IrO2 in P42/mnm, interstitial Ga / RPBE on r2SCAN geometries (remark: not checked against measurements) / solution energy (against bulk Ga) 2.25 eV
Ni atom dissolved interstitially in amorphous Al$_{2}$SiO$_{5}$, total charge -1, E$_{F}$ halfway between the band edges, sample mean over cells with the metal at each cell's lowest-energy site / r2SCAN+rVV10 on r2SCAN geometries (remark: not checked against measurements; a learned potential made the glass) / solution energy (against bulk Ni) 3.50 eV / solution energy (against a free Ni atom) -1.35 eV
cubic TiRu in Pm$\bar{3}$m, #221, Ir atom occupying a Ti lattice site, chemical potentials bounded by the elemental phases or spontaneous vacancy formation, competing compounds not considered / optB86b-vdW on r2SCAN geometries (remark: not checked against measurements) / solution energy (Ru-rich, Ir from bulk Ir) 0.90 eV / solution energy (Ti-rich, Ir from bulk Ir) 2.43 eV
V2N in P-31m, Pt on N's site, the lowest of the inequivalent sites, rich limits set by the pure elements or spontaneous vacancies, ignoring other compounds / optB86b-vdW on r2SCAN geometries (remark: not checked against measurements) / solution energy (V-rich, Pt from bulk Pt) 3.20 eV / solution energy (N-rich, Pt from bulk Pt) 6.48 eV
Co atom dissolved interstitially in amorphous Ta$_{3}$N$_{5}$, total charge +1, E$_{F}$ halfway between the band edges, sample mean over cells with the metal at each cell's lowest-energy site / r2SCAN+rVV10 on r2SCAN geometries (remark: not checked against measurements; a learned potential made the glass; the glass settled further in some cells) / solution energy (against bulk Co) -0.74 eV / solution energy (against a free Co atom) -5.63 eV
an extra Ni atom in amorphous Ga2O3, charge +3, Fermi level at mid-gap, mean over cells' lowest sites / HSE06 on r2SCAN geometries (remark: not checked against measurements; a learned potential made the glass) / solution energy (against a free Ni atom) -4.14 eV
cubic AlOs in Pm$\bar{3}$m, #221, Br at an interstitial site, most stable position, Br coordination: 2 Al + 4 Os, Br source: Br$_{2}$(g) / r2SCAN+rVV10 on rescaled r2SCAN geometries (remark: not checked against measurements; the small cell strains the interstitial, raising its energy) / solution energy (without zero-point energy) 8.16 eV / solution energy (with zero-point energy from r2SCAN) 8.20 eV
Ti atom dissolved interstitially in amorphous Al$_{3}$O$_{3}$N, total charge +4, E$_{F}$ halfway between the band edges, sample mean over cells with the metal at each cell's lowest-energy site / r²SCAN (remark: not checked against measurements; a learned potential made the glass) / solution energy (against bulk Ti) 0.22 eV / solution energy (against a free Ti atom) -4.43 eV
cubic Ni$_{3}$Si in Pm$\bar{3}$m, #221, Br at an interstitial site, most stable site, Br takes a site of Si and pushes that atom out, Br next to 10 Ni, one Si atom moved from its own site to a site of Ni, host Ni displaced off the lattice sites, Br taken from HBr with release of H2 / r²SCAN (remark: not checked against measurements; the small cell strains the interstitial, raising its energy) / solution energy (without zero-point energy) 8.30 eV / solution energy (with zero-point energy) 8.31 eV
interstitial Ag in a bond-switching model of normal-density amorphous SiO$_{2}$, total charge +1, E$_{F}$ halfway between the band edges, sample mean over cells with the metal at each cell's lowest-energy site / r2SCAN+rVV10 on r2SCAN geometries (remark: not checked against measurements; the glass is a bond-switching model) / solution energy (against bulk Ag) 1.58 eV / solution energy (against a free Ag atom) -1.59 eV
hexagonal Ti$_{5}$Si$_{3}$ in P6$_{3}$/mcm, #193, Sb atom occupying a Ti lattice site, lowest-energy inequivalent site / RPBE on r2SCAN geometries (remark: not checked against measurements) / solution energy (against bulk Sb and bulk Ti) 2.71 eV
an extra Rh atom in silicon-rich hydrogenated amorphous silicon nitride (SiN:H) with 13% H, charge -1, Fermi level at mid-gap, mean over cells' lowest sites / DD-PBE0 on r2SCAN geometries (remark: not checked against measurements; the glass is a bond-switching model) / solution energy (against a free Rh atom) -4.36 eV